Computed values

We ran HSE06 on r2SCAN geometries on 4H-SiC (P63mc) doped with 7.6×10²⁰ cm⁻³ Bi (1.56% of the Si sublattice) (neutral dopant in a periodic supercell, quasi-cubic site with 4 C neighbors, undoped r2SCAN lattice parameters, 3m site symmetry, without SOC) (remark: not checked against measurements; another form is close in energy, and other methods may prefer it; one dopant per cell can't show mixed charge states) and found that its free carriers per dopant in the host bands is 0.00.
We ran r2SCAN on 3C-SiC (F-43m) with Ge on 3.7% of the Si sites (1.8×10²¹ cm⁻³) (periodic array of neutral dopants, at the undoped r2SCAN lattice, no spin-orbit coupling) (remark: not checked against measurements) and found that its free carriers per dopant in the host bands is 0.00.
When Si-substituted Ge (Fd-3m, dopant site fraction 3.12%, dopant density 1.4×10²¹ cm⁻³) (periodic dopants in the neutral charge state, undoped r2SCAN lattice vectors, spin-orbit effects omitted, bottom of the conduction band taken at L) is calculated with HSE06 on r2SCAN geometries (remark: not checked against measurements), the free carriers per dopant in the host bands is 0.00 and the theoretical E<sub>g</sub> between filled and empty bands (doped supercell, sampled k-points) is 0.733 eV.
We ran r2SCAN on F-43m SiGe containing 7.3×10²⁰ cm⁻³ of Pb_Ge defects (3.12% of Ge sites) (ordered-alloy model without spin-orbit coupling, periodic arrangement of neutral dopant atoms, undoped bulk r2SCAN cell dimensions) (remark: not checked against measurements) and found that its free carriers per dopant in the host bands is 0.00.
We ran TASK on r2SCAN geometries on Si<sub>3</sub>Ge:Sn (P-4m2, [Sn] = 7.5×10²⁰ cm⁻³, 6.25% of Ge sites) (neutral dopants arranged periodically in an ordered alloy, fixed undoped r2SCAN cell, without spin-orbit interaction) (remark: not checked against measurements) and found that its free carriers per dopant in the host bands is 0.00.
We ran r2SCAN on SiGe:N (F-43m, N_N = 2.2×10²⁰ cm⁻³, 0.926% of Si sites) (neutral dopants arranged periodically in an ordered alloy, fixed undoped r2SCAN cell, without spin-orbit interaction) (remark: not checked against measurements; one dopant per cell can't show mixed charge states) and found that its free carriers per dopant in the host bands is 0.00.
We ran HSE06 on r2SCAN geometries on β-phase Ga<sub>2</sub>O<sub>3</sub> (C2/m) at a doping level of 3.2×10²¹ cm⁻³ (S substituting for 5.56% of the O atoms) (periodic array of neutral dopants, site beside 3 Ga (1 of them tetrahedral), at the undoped r2SCAN lattice, no spin-orbit coupling) (remark: not checked against measurements) and found that its free carriers per dopant in the host bands is 0.00, its theoretical bandgap of the undoped material is 4.151 eV and its theoretical E<sub>g</sub> between filled and empty bands (doped supercell, sampled k-points) is 3.418 eV.
We ran r2SCAN on ZnO (P63mc) with Be on 2.78% of the Zn sites (1.2×10²¹ cm⁻³) (periodic array of neutral dopants, at the undoped r2SCAN lattice, no spin-orbit coupling) (remark: not checked against measurements) and found that its free carriers per dopant in the host bands is 0.00.
We ran TASK on r2SCAN geometries on SnO2 (P42/mnm) with Ce on 2.08% of the Sn sites (5.7×10²⁰ cm⁻³) (periodic array of neutral dopants, at the undoped r2SCAN lattice, no spin-orbit coupling) (remark: not checked against measurements) and found that its free carriers per dopant in the host bands is 0.00.
When aluminum-doped R3m InGaZnO<sub>4</sub> with a dopant concentration of 1.4×10²¹ cm⁻³ (11.1% of the indium sites) (Ga/Zn layer-ordered crystal, periodic neutral dopants, pristine r2SCAN cell, no SOC) is calculated with TASK on r2SCAN geometries (remark: not checked against measurements), the free carriers per dopant in the host bands is 0.00.
When Sn-doped Si (Fd-3m, 7.7×10²⁰ cm⁻³, 1.56 at.% substitutional Sn) (neutral dopants arranged periodically, fixed undoped r2SCAN cell, without spin-orbit interaction) is calculated with r2SCAN (remark: not checked against measurements), the free carriers per dopant in the host bands is 0.00.
We ran HSE06 on r2SCAN geometries on N-doped Ge (Fd-3m, 6.8×10²⁰ cm⁻³, 1.56 at.% substitutional N) (periodic dopants in the neutral charge state, undoped r2SCAN lattice vectors, spin-orbit effects omitted, bottom of the conduction band taken at L) (remark: not checked against measurements; one dopant per cell can't show mixed charge states) and found that its free carriers per dopant in the host bands is 0.00.
When Ge-doped 3C-SiC (F-43m, 4.5×10²⁰ cm⁻³, 0.926% of C sites substituted) (neutral dopants arranged periodically, fixed undoped r2SCAN cell, without spin-orbit interaction) is calculated with TASK on r2SCAN geometries (remark: not checked against measurements), the free carriers per dopant in the host bands is 0.00.
We ran HSE06 on r2SCAN geometries on β-phase Ga<sub>2</sub>O<sub>3</sub> (C2/m) at a doping level of 1.6×10²¹ cm⁻³ (Ce substituting for 4.17% of the Ga atoms) (neutral dopant in a periodic supercell, site coordinated by 6 O, undoped r2SCAN lattice parameters, C<sub>s</sub> site symmetry, without SOC) (remark: not checked against measurements; one dopant per cell can't show mixed charge states) and found that its free carriers per dopant in the host bands is 0.00.
When Sn-doped 3C-SiC (F-43m, 4.5×10²⁰ cm⁻³, 0.926% of C sites substituted) (neutral dopants arranged periodically, fixed undoped r2SCAN cell, without spin-orbit interaction) is calculated with TASK on r2SCAN geometries (remark: not checked against measurements), the free carriers per dopant in the host bands is 0.00.
We ran LAK on r2SCAN geometries on GaAs:Bi (F-43m, N_Bi = 6.9×10²⁰ cm⁻³, 3.12% of As sites) (neutral dopants arranged periodically, fixed undoped r2SCAN cell, without spin-orbit interaction) (remark: not checked against measurements) and found that its free carriers per dopant in the host bands is 0.00.
We ran TASK on r2SCAN geometries on β-Ga2O3 (C2/m) with B on 8.33% of the Ga sites (3.2×10²¹ cm⁻³) (periodic array of neutral dopants, site beside 4 O, at the undoped r2SCAN lattice, no spin-orbit coupling) (remark: not checked against measurements) and found that its free carriers per dopant in the host bands is 0.00.
When 3C-SiC (F-43m) with Ge on 3.12% of the C sites (1.5×10²¹ cm⁻³) (periodic array of neutral dopants, at the undoped r2SCAN lattice, no spin-orbit coupling) is calculated with TASK on r2SCAN geometries (remark: not checked against measurements), the free carriers per dopant in the host bands is 0.00.
When P63mc ZnO containing 1.2×10²¹ cm⁻³ of Sn_Zn substitutional defects (2.78% of Zn sites) (neutral dopants arranged periodically, fixed undoped r2SCAN cell, without spin-orbit interaction) is calculated with r2SCAN (remark: not checked against measurements; one dopant per cell can't show mixed charge states), the free carriers per dopant in the host bands is 0.00.
We ran HSE06 on r2SCAN geometries on Ge-doped SnO<sub>2</sub> (P42/mnm, 6.25% of Sn sites substituted, 1.7×10²¹ cm⁻³) (neutral dopants arranged periodically, fixed undoped r2SCAN cell, without spin-orbit interaction) (remark: not checked against measurements) and found that its free carriers per dopant in the host bands is 0.00, its theoretical bandgap of the undoped material is 2.827 eV and its theoretical E<sub>g</sub> between filled and empty bands (doped supercell, sampled k-points) is 2.631 eV.
We ran TASK on r2SCAN geometries on β-phase Ga<sub>2</sub>O<sub>3</sub> (C2/m) at a doping level of 3.2×10²¹ cm⁻³ (Tl substituting for 8.33% of the Ga atoms) (neutral dopant in a periodic supercell, site coordinated by 6 O, undoped r2SCAN lattice parameters, C<sub>s</sub> site symmetry, without SOC) (remark: not checked against measurements) and found that its free carriers per dopant in the host bands is 0.00.
When Si3Ge (P-4m2) with C on 12.5% of the Ge sites (1.5×10²¹ cm⁻³) (ordered alloy, periodic array of neutral dopants, at the undoped r2SCAN lattice, no spin-orbit coupling) is calculated with HSE06 on r2SCAN geometries (remark: not checked against measurements), the free carriers per dopant in the host bands is 0.00, the theoretical bandgap of the undoped material is 0.905 eV and the theoretical E<sub>g</sub> between filled and empty bands (doped supercell, sampled k-points) is 0.916 eV.
We ran TASK on r2SCAN geometries on heavily indium-doped 3C-SiC (F-43m, doping concentration 1.5×10²¹ cm⁻³, 3.12% C-site substitution) (neutral dopants arranged periodically, fixed undoped r2SCAN cell, without spin-orbit interaction) (remark: not checked against measurements; one dopant per cell can't show mixed charge states) and found that its free carriers per dopant in the host bands is 0.00.
We ran TASK on r2SCAN geometries on hexagonal ZnO (P63mc) in which Sn substitutes for 1.39% of the Zn (dopant concentration 5.9×10²⁰ cm⁻³) (neutral dopants arranged periodically, fixed undoped r2SCAN cell, without spin-orbit interaction) (remark: not checked against measurements; one dopant per cell can't show mixed charge states) and found that its free carriers per dopant in the host bands is 0.00.
We ran r2SCAN on In<sub>2</sub>O<sub>3</sub> (Ia-3) doped with thallium to 9.5×10²⁰ cm⁻³ (3.12% of the indium sites) (periodic supercell, dopant charge state q = 0, site next to 6 O, undoped r2SCAN cell parameters, site point group 2, SOC not included) (remark: not checked against measurements; another form is close in energy, and other methods may prefer it) and found that its free carriers per dopant in the host bands is 0.00.
When β-phase Ga<sub>2</sub>O<sub>3</sub> (C2/m) at a doping level of 1.6×10²¹ cm⁻³ (Tl substituting for 4.17% of the Ga atoms) (neutral dopant in a periodic supercell, site coordinated by 6 O, undoped r2SCAN lattice parameters, C<sub>s</sub> site symmetry, without SOC) is calculated with LAK on r2SCAN geometries (remark: not checked against measurements), the free carriers per dopant in the host bands is 0.00.
When β-Ga2O3 (C2/m) with Sb on 4.17% of the Ga sites (1.6×10²¹ cm⁻³) (periodic array of neutral dopants, site beside 6 O, at the undoped r2SCAN lattice, site symmetry m, no spin-orbit coupling) is calculated with HSE06 on r2SCAN geometries (remark: not checked against measurements; another form is close in energy, and other methods may prefer it; one dopant per cell can't show mixed charge states), the free carriers per dopant in the host bands is 0.00.
We ran TASK on r2SCAN geometries on InGaZnO<sub>4</sub> (space group R3m) with 6.25% Tl substitution on the In sublattice (7.7×10²⁰ cm⁻³) (Ga/Zn layer-ordered crystal, periodic neutral dopants, pristine r2SCAN cell, no SOC) (remark: not checked against measurements) and found that its free carriers per dopant in the host bands is 0.00.
We ran HSE06 on r2SCAN geometries on C-substituted Si (Fd-3m, dopant site fraction 3.12%, dopant density 1.5×10²¹ cm⁻³) (neutral dopants arranged periodically, fixed undoped r2SCAN cell, without spin-orbit interaction) (remark: not checked against measurements) and found that its free carriers per dopant in the host bands is 0.00, its theoretical bandgap of the undoped material is 1.142 eV and its theoretical E<sub>g</sub> between filled and empty bands (doped supercell, sampled k-points) is 1.160 eV.
We ran r2SCAN on N-doped SiGe (F-43m, 6.25% of Ge sites substituted, 1.5×10²¹ cm⁻³) (ordered alloy phase, neutral dopant superlattice, r2SCAN cell parameters of the undoped host, 3m symmetry at the dopant, SOC excluded) (remark: not checked against measurements; another form is close in energy, and other methods may prefer it; one dopant per cell can't show mixed charge states) and found that its free carriers per dopant in the host bands is 0.00.
When β-Ga2O3 (C2/m) with Mo on 8.33% of the Ga sites (3.2×10²¹ cm⁻³) (periodic array of neutral dopants, site beside 6 O, at the undoped r2SCAN lattice, no spin-orbit coupling) is calculated with HSE06 on r2SCAN geometries (remark: not checked against measurements; one dopant per cell can't show mixed charge states), the free carriers per dopant in the host bands is 0.00.
We ran LAK on r2SCAN geometries on SnO2 (P42/mnm) with Zr on 6.25% of the Sn sites (1.7×10²¹ cm⁻³) (periodic array of neutral dopants, at the undoped r2SCAN lattice, no spin-orbit coupling) (remark: not checked against measurements) and found that its free carriers per dopant in the host bands is 0.00.